LaPtInGa2 (No. 129), neutral Pt monovacancy (VPt), supercell size: 30 atoms, reference: pure elements
functional: r2SCAN
formation energy: 2.0 eV

Zr5TaSb2 (No. 15), neutral Ta monovacancy (VTa), supercell size: 32 atoms, reference: pure elements
functional: HSE06
remark: doubtful: it includes the strain energy of another functional's geometry
formation energy: 3.0 eV

TiIr2In (No. 139), neutral Ti on the Ir site (TiIr), supercell size: 32 atoms, reference: pure elements
functional: HSE06
remark: doubtful: it includes the strain energy of another functional's geometry
formation energy: 1.4 eV

PtGeTe (No. 29), neutral Te on the Ge site (TeGe), supercell size: 24 atoms, reference: pure elements
functional: PET-OMAD-S (machine-learned potential)
formation energy: 0.9 eV

InAl3P2As2 (No. 115), neutral Al monovacancy (VAl) (next to 4 P), supercell size: 32 atoms, reference: pure elements
functional: PET-OMat-S (machine-learned potential)
formation energy: 4.6 eV

La5Zn2Te (No. 140), neutral Zn on the Te site (ZnTe), supercell size: 32 atoms, reference: pure elements
functional: PBEsol
formation energy: 2.7 eV

Sr2AgCu3P4 (P-4m2), neutral P vacancy (site 2 of 3), 30-atom cell, from the pure elements
functional: PBEsol
remark: doubtful: it relaxed to a cell whose proportions differ from the given one's by over 8%
formation energy: 0.5 eV

Be2H4BNO3F2 (No. 146), neutral B on the Be site (BBe) (site 1 of 2), supercell size: 52 atoms, reference: pure elements
functional: PET-OMAD-S+D3(BJ) (machine-learned potential)
formation energy: 1.6 eV

CsVN2 (No. 227), neutral Cs interstitial (Cs_{i}), supercell size: 32 atoms, reference: pure elements
functional: vdW-DF
remark: doubtful: it includes the strain energy of another functional's geometry
formation energy: 6.7 eV

LiAgCl2 (No. 122), neutral Li on the Ag site (LiAg), supercell size: 32 atoms, reference: pure elements
functional: MS1
remark: doubtful: it includes the strain energy of another functional's geometry
formation energy: -3.0 eV

Zr3S (No. 1), neutral interstitial Ar atom (Ar_{i}), 32-atom supercell, S-rich conditions
functional: PBEsol
formation energy: 6.5 eV

NbGe2 (No. 181), neutral Nb on the Ge site (NbGe), 27-atom supercell, Ge-rich conditions
functional: HSE06
remark: doubtful: it includes the strain energy of another functional's geometry
formation energy: 2.5 eV

YCu6O8 (No. 225), neutral Y monovacancy (VY), supercell size: 60 atoms, reference: pure elements
functional: BEEF-vdW
remark: doubtful: it includes the strain energy of another functional's geometry
formation energy: 11.0 eV

PtPdAl (No. 62), neutral Al monovacancy (VAl), supercell size: 24 atoms, reference: pure elements
functional: SCAN
remark: doubtful: it includes the strain energy of another functional's geometry
formation energy: 3.7 eV

Sc4InBiN2 (P-6m2), neutral In vacancy, 32-atom cell, from the pure elements
functional: PET-MAD-S 1.6 (machine-learned potential)
formation energy: 2.2 eV

TiTaCo2Al4 (Pmm2), neutral Ta vacancy, 32-atom cell, from the pure elements
functional: PBEsol
formation energy: 1.3 eV